Calculated properties

With AM05, we obtain for AgCl in Pm-3m (remark: doubtful: it includes the strain energy of another functional's geometry) a total energy with respect to the NaCl-type structure of 130.1 meV/atom.
Calculations on MgO in Pm-3n with PBE (remark: doubtful: it includes the strain energy of another functional's geometry) yield a total energy with respect to the NaCl-type structure of 131.2 meV/atom.